We ran PBEsol on r2SCAN+rVV10 geometries on an anatase cell of 8 TiO₂ units with 1 of its titanium atoms replaced by cerium (stress-free, space group Cmm2, the ideal anatase cell's axes a ≤ b) (remark: this method missed its lab check; functionals give different space groups) and found that its optical dielectric constant along the a axis is 6.78, its high-frequency relative permittivity ε_∞ in the b direction is 6.52 and its optical-frequency dielectric constant for E ∥ c is 6.11.
When Hf₀.₅Zr₀.₅O₂ in the polar orthorhombic Pca2_1 structure with La replacing 6.25% of the cations and O vacancies on 1.56% (compensating) and 1.56% (uncompensated) of the O sites (stress-free, one quasi-random Hf15Zr15La2O62 cell, single domain, axis 1 the long one and 3 along the polarization as counted from fluorite) is calculated with HSE06 (remark: not checked against measurements), the elastic constant C11 is 328 GPa, the elastic constant C22 is 372 GPa, the elastic constant C33 is 370 GPa, the elastic constant C23 is 121 GPa, the elastic constant C13 is 97 GPa and the elastic constant C12 is 126 GPa.
We ran PBEsol ΔSCF on HSE06 geometries on a Si atom (bonded to 1 O at 1.65 Å and 3 Si at 2.32 to 2.36 Å; 3.7 Å from the defect's centre; 2.5 Å into the Si from the interface) at an N vacancy (charge 0; spin moment 1 μB; 1.0 Å into the amorphous Si4O5N2 from the interface) in a stack of Si₄O₅N₂-covered Si(001) (remark: atoms' shifts narrowly missed their lab check; one small model of the interface; atoms move off their sites; the frozen core made Si's shifts 12% too large in test molecules) and found that its initial-state contribution to the Si 2p core-level shift relative to the mean line position inside the defect-free Si is 0.19 eV and its final-state contribution to the Si 2p core-level shift relative to the mean line inside defect-free Si is 0.19 eV.
When an O vacancy holding one H in amorphous In-Zn oxide (In:Zn = 1:1) (mean over sites) is calculated with r2SCAN (remark: a learned potential made the glass; not checked against measurements; leaves out levels buried in the valence band, so may be too shallow; some of its traps are shallow in r2SCAN, and may ionise in a larger cell), the occupied Kohn–Sham defect level relative to the CBM, q = -1 is 0.12 eV.
When V_In + H near the interface of a-Al₂O₃ on a-In₃GaZn₂O₈ (2.3 Å into the amorphous In3GaZn2O8 from interface 1) is calculated with r2SCAN (remark: one site in one model; one charge is only metastable; the glass itself may hold the carrier; the passivant doesn't stay bonded at the defect; the defect moves or rebonds away from this site; the same calculation in HSE06 missed its lab check), the thermodynamic charge-state transition energy (+2/+1) measured from the valence band top of amorphous In₃GaZn₂O₈ is -0.22 eV.
We ran r2SCAN+rVV10 on the reaction C=C + H2O → C(OH)-CH of one molecule with one C=C bond in a-C:H with 36 at.% H (modeled as C₉₆H₅₄) (at one 1.35 Å bond picked for a low transition state, with the attacked C bonded to 3 C, and the double bond's other C to 3 C at angles of 109° and 115° to the bond, at the transition state) (remark: the glass is a bond-switching model) and found that its imaginary frequency (rest of the glass fixed) is 430 cm-1, its distance from the attacked C to the double bond's other C is 1.46 Å, its separation between the C under attack and the incoming molecule's O is 2.75 Å, its distance between the O of the molecule and the transferred H is 1.88 Å and its distance from the double bond's other C to the transferred H is 1.13 Å.
When an isolated pair of neutral H and Cu atoms (lowest electronic state found, head-on collision, by centre-of-mass energy) is calculated with scalar-relativistic MP2 (remark: not checked against measurements), the minimum interatomic separation R_min in a collision at 1 eV is 0.979 Å, the minimum interatomic separation R_min in a collision at 3 eV is 0.912 Å, the minimum interatomic separation R_min in a collision at 10 eV is 0.774 Å, the minimum interatomic separation R_min in a collision at 30 eV is 0.603 Å, the minimum interatomic separation R_min in a collision at 100 eV is 0.4193 Å and the minimum interatomic separation R_min in a collision at 300 eV is 0.2816 Å.
We ran transition-state theory with Eckart tunneling on PW6B95-D3(BJ)//ωB97X-D3(BJ) on the gas-phase oxidative addition of HCl to CoCl₂ to form CoHCl₃ (remark: the same calculation in ωB97M-V missed its lab check on rates; in ωB97M-V at 300 °C it's limited by the product's own Gibbs energy, so only an upper bound; spin-contaminated; a species has a lower, rearranged form; needs a change of spin, so may be far slower; may be far slower at low pressure; a path in another spin may be far faster) and found that its log10 k_∞ (cm³ molec⁻¹ s⁻¹, doublet PES, T = 100 °C) is -41.5, its log10 k_∞ (cm³ molec⁻¹ s⁻¹, doublet PES, T = 200 °C) is -35.2, its log10 k_∞ (cm³ molec⁻¹ s⁻¹, doublet PES, T = 300 °C) is -31.1 and its log10 k_∞ (cm³ molec⁻¹ s⁻¹, doublet PES, T = 400 °C) is -28.2.
When the band of the symmetric C-H stretch of CH3 bonded to Si (3 modes per cell) at the reacting site after the step O-H* + SiMe3(NMe2) → O-SiMe3* + HNMe2 on hydroxylated monoclinic ZrO2(-111), with 4.5 bridging OH per nm² (1.3 nm² cell) is calculated with r2SCAN+rVV10 (remark: the product may have lower forms), the ⟨d⟩ of the stretching bonds is 1.095 Å and the Cartesian spring constant between the bonded atoms along the internuclear axis is 29.8 eV/Å².
When the gas-phase reaction GeH2Br2 → GeH2Br + Br is calculated with a collision-limit estimate on r2SCAN-D4//PBE0-D3(BJ) (remark: not checked against measurements), the log10 of an upper bound on the high-pressure rate constant in s⁻¹ at 200 °C is -19.3, the log10 of an upper bound on the high-pressure rate constant in s⁻¹ at 300 °C is -13.0 and the log10 of an upper bound on the high-pressure rate constant in s⁻¹ at 400 °C is -8.5.
We ran harmonic transition-state theory on rev-vdW-DF2 on Mo(CO)₂* dissociation into Mo(CO)* and CO* on N-precovered Mo(321) (10.8 N/nm²) (1.11 nm² cell) (remark: this method missed its lab check on clean surfaces' barriers; the surface itself rearranges; the layer rearranges into a lower form than its reference; the layer has a lower arrangement that the search missed; the layer rearranges into a higher form than its reference, and a lower one may exist; the search may have missed a lower arrangement of the layer; only an estimate, as no saddle converged) and found that its lg(k_rev/s⁻¹) at 300 °C, site-normalised, unit coverages is 1.2.
When the reaction O-H* + MoCp2H2 → O-MoH2(C5H5)* + CpH (MoCp2H2 = bis(cyclopentadienyl)dihydridomolybdenum) on β-Si3N4(0001) with 6.0 OH and 6.0 NH per nm² (1.50 nm² cell) is calculated with ωB97M-V//r2SCAN+rVV10 (remark: not checked against measurements; the slab has a lower form), the ΔE_rxn (separated reactants → adsorbed products) is 0.11 eV, the net reaction energy with reactants and products at infinite separation is 1.08 eV and the by-product desorption energy is 0.96 eV.
When the splitting of gaseous SBr⁻ into a neutral sulfur atom and a singly charged bromine anion is calculated with ωB97M-V//ωB97X-D3(BJ) (remark: not checked against measurements), the dissociation energy D_0 is 1.78 eV.
When gaseous SiH2(py) (name: dihydrido(pyridine)silicon) is calculated with CCSD(T)//ωB97X-D3(BJ) (remark: not checked against measurements), the ionization energy without geometry relaxation is 7.00 eV, the adiabatic ionization energy is 6.44 eV, the vertical first electron affinity is 0.36 eV, the adiabatic electron affinity E_ea is 0.77 eV and the anion vertical electron detachment energy (VEDE) is 0.96 eV.
When the band of the Mo-O stretch of O bonded to Mo (one mode per cell) at the reacting site after the step MoO2Cl2 → MoO2Cl* + Cl* on bare AlN(10-10) (0.9 nm² cell) is calculated with r2SCAN+rVV10 (remark: the product may have lower forms), the ⟨d⟩ of the stretching bonds is 1.675 Å and the Cartesian spring constant between the bonded atoms along the internuclear axis is 51.0 eV/Å².
When the gas-phase dissociative ionization e⁻ + SiH2Et → SiH2 + C2H5⁺ + 2 e⁻ is calculated with r2SCAN-D4//ωB97X-D3(BJ) (remark: not checked against measurements), the 0 K thermochemical threshold energy is 11.00 eV.
We ran r2SCAN+rVV10 on a normal Si-O bond near the amorphous SiO₂/amorphous InGaZnO₄ interface (model 2) (2.1 Å into the amorphous SiO2 from interface 1, total charge 0, reaction: Si-O + H2O → Si-OH + H-O) (remark: one path at one site in one model; may include a change elsewhere in the stack; not checked against measurements) and found that its initial-state energy, E_IS, with the lone neutral site and H₂O in the gas phase as the energy zero is -0.43 eV, its TS energy referenced to the separated reactants, neutral site and gas-phase H₂O is 1.27 eV and its relative energy of the final state (zero: separated neutral site and H₂O gas molecule) is 0.12 eV.
We ran r2SCAN + T-matrix and Boltzmann transport on interstitial F in diamond-cubic Ge (space group Fd-3m) (charge -1, no free-carrier scattering, 1e20 defects/cm³) (remark: this method missed its lab check on dopants that give free carriers) and found that its κ_lat at 300 K with boundary scattering (L = 20 nm) is 7.54 W/m-K, its κ_lat at 300 K with boundary scattering (L = 100 nm) is 15.6 W/m-K and its κ_lat at 300 K with boundary scattering (L = 1000 nm) is 28.4 W/m-K.
When the intrinsic-type stacking fault on the (111) plane of indium(III) phosphide (space group #216) (with 10×10²⁰ free holes per cm³) is calculated with r2SCAN, the expansion normal to the fault plane is 0.023 Å.
We ran optB88-vdW//rev-vdW-DF2 on the reaction HN(CH3)2* → CH3NHCH2* + H* on Cu(111) (remark: the same calculation in rev-vdW-DF2 missed its lab check) and found that its transition-state energy relative to the adsorbed reactant is 1.36 eV and its apparent activation energy relative to the gas-phase reactant is 0.43 eV.
When the gas-phase abstraction Pt(CH3)2(cod) + H → Pt(cyclo[CH2CH2CHCHCH2CHCHCH])(CH3)2 + H2 (cod: 1,5-cyclooctadiene) is calculated with PW6B95-D3(BJ)//ωB97X-D3(BJ) (remark: the same calculation in ωB97M-V missed its lab check on activation energies), the activation enthalpy at 298 K relative to the separated reactants on the doublet surface is 7.3 kJ/mol.
When Ir(111) with adsorbed cyclo-CH₂CH₂CH₂CH₂CHCH is calculated with rev-vdW-DF2, the shortest C–Ir bond length between adsorbate and surface is 2.12 Å, the shortest H–Ir bond length between adsorbate and surface is 1.84 Å, the longest intra-adsorbate C-C bond length is 1.54 Å and the C–H bond length in the adsorbate is 1.21 Å.
When diffusion of the Al self-interstitial in bulk NiAl is calculated with PBEsol (remark: the same calculation in r2SCAN missed its lab check; the defect's lowest form includes an antisite, and might come apart), the E_mig is 0.33 eV.
When the reaction O-H* + HfCl4 → O-HfCl3* + HCl on (101)-oriented α-cristobalite SiO₂ with single ≡Si–OH groups at a surface concentration of 4.9 nm⁻² (1.63 nm² cell, gas at 10 Pa) is calculated with transition-state theory on r2SCAN+rVV10 (remark: this method missed its lab check on sticking probabilities; a higher saddle may lie on the way), the Arrhenius activation energy E_a with the adsorbed state as initial state, T = 250 °C is 0.28 eV, the log₁₀ of the Arrhenius prefactor for the surface reaction starting from the adsorbed state, in s⁻¹, at 250 °C is 12.9, the log10 of the rate constant from the adsorbed state in s⁻¹ at 250 °C is 10.1, the log10(k_rev/s⁻¹) at 250 °C is 12.2 and the log10 of the reactive sticking coefficient at 250 °C is 0.0.
When rock salt Ga0.75Sc0.25N with compensating vacancies on 2.08% of the cation sites and compensating vacancies on 2.08% of the N sites (stress-free, one quasi-random Ga35Sc12N47 cell) is calculated with HSE06 on r2SCAN+rVV10 geometries (remark: this method missed its lab check), the calculated E_g (counting any defect levels) is 2.31 eV.
We ran ωB97M(2)//PBE0-D3(BJ) on the gas-phase reaction SiCl3OC(CH3)(CHC(CH3)(O)) → SiCl3OC(CH3)(CHCO) + CH3 (remark: not checked against measurements) and found that its enthalpy of reaction at 298 K is 381.4 kJ/mol.
We ran PBE0-D3(BJ)//ωB97X-D3(BJ) on gaseous IrCl(CO) (name: carbonylchloroiridium) (remark: not checked against measurements) and found that its ionization energy without geometry relaxation is 9.69 eV, its adiabatic ionization energy is 9.22 eV, its vertical first electron affinity is 3.00 eV, its adiabatic electron affinity E_ea is 3.15 eV and its anion vertical electron detachment energy (VEDE) is 3.27 eV.
When the dissociation of adsorbed CH₃CH₂CH₃ into adsorbed CH₃CH₂CH₂ and H on Ru(0001) is calculated with RPBE//rev-vdW-DF2 (remark: the reactant is unbound in this method, so this means little), the transition-state energy relative to the adsorbed reactant is 0.97 eV.
When the gas-phase reaction FeI → Fe + I is calculated with PBE0-D3(BJ) (remark: a ground state's spin is unsure), the reactant Fe-I distance to the leaving group is 2.430 Å, the overall Wiberg-Mayer bond order between the leaving ligand and the rest of the complex is 0.87, the reciprocal of the compliance constant of the bond that breaks is 152 N/m, the atoms-in-molecules (AIM) charge on the leaving ligand in the reactant is -0.49 e and the D_e (frozen fragment geometries) is 254 kJ/mol.
We ran ωB97X-D3(BJ) on the transition state of the gas-phase protolysis MoO2Br2 + (CH3)3CNH2 → MoO2((CH3)3CNH)Br + HBr (singlet path) and found that its imaginary frequency ν‡ (absolute value) is 746 cm-1 and its net charge of the first reactant fragment from Hirshfeld population analysis is -0.18 e.
When a free-standing (101) film of 6 cation layers cut from rutile (P42/mnm) TiO2 (2×1 cell, with 3 H2O taken up on each face per 50 Å² cell) is calculated with r2SCAN+rVV10 (remark: not checked against measurements; sensitive to the arrangement of H; the k-mesh can miss a band edge), the EA (bulk band edge, higher-vacuum-level surface) is 4.04 eV and the electron affinity (EA) based on the bulk conduction band edge, on the side where the vacuum level is lower is 3.97 eV.
When ligand substitution in aqueous medium according to [Cu(H₂O)₄]⁺ + C₂H₂N₃⁻ → [Cu(C₂H₃N₃)(OH)] + 3 H₂O (ligand, in any protonation state: 1,2,4-triazole) is calculated with r2SCAN-D4/SMD//B3LYP-D4 with 12 explicit outer waters (remark: the same calculation in ωB97M-V/SMD missed its lab check; the method's mean absolute error on like measurements is 1.9 log units), the log₁₀ K_bind (25 °C) is 8.4.